formula	space group	system	method	result	expt.
ordered CdSe0.25S0.25Te0.5	Aem2, orthorhombic	-	PET-MAD-S 1.6+D3(BJ) (machine-learned potential)	VRH shear modulus G 13.97 GPa; Hill-averaged Young's modulus 38.08 GPa; Poisson's ratio ν_H in the Hill approximation 0.363; longitudinal sound speed in the polycrystalline material 3.413 km s⁻¹; transverse wave speed c_T in a polycrystalline solid 1.582 km s⁻¹; θ_D^el 170.1 K	-
MnSeO4	Cmcm	-1.5% biaxial strain in the (001) plane	HSE06	largest on-site spin moment 4.596 μ_B	unstrained MnSeO4 (α, NiSO4 type, Cmcm): ordered moment = 4.76 μB (for Mn, 5 K, neutron diffraction)
ordered Sr0.5Ca0.5CrO4	I-4m2, tetragonal	-	SCAN+rVV10	formation enthalpy -2.53 eV/atom	-
Ta3Nb2CrC6	P3m1	-1.5% uniaxial strain along [1-100]	LDA	net magnetization 0.12 μB per atom	-
CoRu2Sb	Fm-3m, cubic	+2% biaxial strain in the (111) plane	r²SCAN+rVV10	net magnetization 0.61 μB per atom	-
Zr3Co2Cu3	P-62m, hexagonal	-2.25% uniaxial strain along [0001]	HSE06	density of states within about 0.2 eV of the Fermi energy 0.489 states/eV per atom	-
Mn6NiAs2	P-62m, hexagonal	-	HISS	density of states within about 0.2 eV of the Fermi energy 0.139 states/eV per atom; spin polarisation near the Fermi level 36.90 %; largest on-site spin moment 4.570 μ_B	-
LaMn2Si2N	Cmmm, orthorhombic	+0.5% uniaxial strain along [100]	r²SCAN	net magnetization 0.00 μB per atom	-
Ge3Se4	C2/m	+1.6% biaxial strain in the (010) plane	r²SCAN	calculated bandgap 0.00 eV	-
Pd5Ge	Cmme, orthorhombic	-	HSE06	density of states within about 0.4 eV of the Fermi energy 0.450 states/eV per atom	-
ordered CoSi0.5Ge0.5	Cm, monoclinic	-	r²SCAN	min. Si–1NN distance 2.316 Å; maximum first-shell Si–neighbour separation r_max 2.833 Å	-
SrSnO3	P4/mbm	on the lattice of CaSnO3	PBEsol	median energy of optical transitions 9.078 eV	-
Sc3As2Se	P-3m1	-	r²SCAN	calculated bandgap 0.00 eV	-
Hf3Ge2	P4/mbm, tetragonal	-1.2% biaxial strain in the (001) plane	PBEsol	volume 18.1 A^3/atom	-
TiNi6Ge	P4/mmm, tetragonal	-	PET-OMat-S (machine-learned potential)	formation enthalpy -0.38 eV/atom	-
YScTl2Te4	P2/m, monoclinic	-	MS1	volume 33.5 A^3/atom	-